Calculated properties

When BiMnSc2O6 (R3, rhombohedral) is calculated with PBEsol (remark: doubtful: it includes the strain energy of another functional's geometry), the enthalpy of formation is -2.43 eV per atom.
When SnMg2SiP4 (I-4, tetragonal) is calculated with SCAN (remark: doubtful: it includes the strain energy of another functional's geometry), the enthalpy of formation is -0.45 eV per atom.
We ran vdW-DF on Zr2HfBa3O9 (P4/mmm, tetragonal) (remark: doubtful: it includes the strain energy of another functional's geometry) and found that its enthalpy of formation is -3.63 eV per atom.
We ran LDA on Ta3Mg2Ba3Sb10 (Amm2, orthorhombic) (remark: doubtful: it includes the strain energy of another functional's geometry) and found that its enthalpy of formation is -0.12 eV per atom.
We ran r2SCAN on ordered In0.2Al0.8Sb (R3m, rhombohedral) and found that its enthalpy of formation is -0.24 eV per atom.
We ran MACE-MPA-0 (machine-learned potential) on YCo3AlSi (P63/mmc) and found that its enthalpy of formation is -0.55 eV per atom.
We ran r2SCAN on BiP (P6_3mc, hexagonal) and found that its enthalpy of formation is 0.25 eV per atom.
We ran PBEsol on ordered Sc0.5In0.5N (P4/mmm, tetragonal) and found that its enthalpy of formation is -0.89 eV per atom.
We ran PBE on SnZn4CoSm2 (Cmcm, orthorhombic) and found that its enthalpy of formation is -0.35 eV per atom.
We ran optB88-vdW on Cd2Ca (P6/mmm, hexagonal) and found that its enthalpy of formation is -0.36 eV per atom.
We ran rev-vdW-DF2 on MoZrN2 (P-3m1, trigonal) and found that its enthalpy of formation is -1.03 eV per atom.
When AlInO3 (R32, rhombohedral) is calculated with LDA (remark: doubtful: it includes the strain energy of another functional's geometry), the enthalpy of formation is -2.50 eV per atom.